DFT results

With HSE06, we obtain for Cl occupying the oxygen site in underdense a-InGaZnO4 (ρ = 4.75 g cm⁻³) (O site originally coordinated by Ga (1.83 Å), Zn (2.00 Å) and In (2.06 Å)) (remark: a learned potential made the glass; not checked against measurements; one site in one model) an incorporation energy of ½Cl2 into the O vacancy (initial charge 0, final charge +1, Fermi energy at the CBM, negative if exothermic) of -1.98 eV and an incorporation energy of ½Cl2 into the O vacancy (initial charge +2, final charge +1, Fermi energy at the CBM, negative if exothermic) of -2.79 eV.
With HSE06, we obtain for a substitutional nitrogen impurity (N_O) in an amorphous oxide of In and Ga in the atomic ratio 1:2 (O site, originally CN = 3 with r(O–Ga) = 1.87, 1.88, 2.04 Å) (remark: a learned potential made the glass; not checked against measurements, and a related check on crystals missed; one site in one model) an incorporation energy of ½N2 into the O vacancy (initial charge 0, final charge -1, Fermi energy at the CBM, negative if exothermic) of -0.79 eV and an incorporation energy of ½N2 into the O vacancy (initial charge +2, final charge -1, Fermi energy at the CBM, negative if exothermic) of -0.51 eV.
Calculations on a substitutional chlorine impurity (Cl_O) in an amorphous oxide of In and Zn in the atomic ratio 2:1 (O site, d(O–In) = 2.10, 2.18, 2.26, 2.26 Å in the pristine structure) with HSE06 (remark: a learned potential made the glass; not checked against measurements; one site in one model) yield an incorporation energy of ½Cl2 into the O vacancy (initial charge 0, final charge +1, Fermi energy at the CBM, negative if exothermic) of -2.46 eV and an incorporation energy of ½Cl2 into the O vacancy (initial charge +2, final charge +1, Fermi energy at the CBM, negative if exothermic) of -1.69 eV.